Calculated properties

C_i near the SiO2/4H-SiC(1-100) interface, 1.2 Å past interface 2 into the amorphous SiO2, for q = +2 bound to 1 C + 3 Si, for q = -2 bound to 4 Si by HSE (remark: one site in one model; includes a wider rearrangement of the stack; the defect moves or rebonds away from this site; not converged with the cell's size; this method missed its lab check) => optical charge-transition level from charge +1 to 0, relative to the 4H-SiC VBM 1.87 eV, energy gained by relaxing the defect in charge state 0 from the geometry of charge state +1 0.61 eV, optical charge-transition level from charge 0 to +1, relative to the 4H-SiC VBM 0.51 eV, energy gained by relaxing the defect in charge state +1 from the geometry of charge state 0 0.75 eV, ΔQ between the relaxed geometries of charge states +1 and 0 1.8 amu^½ Å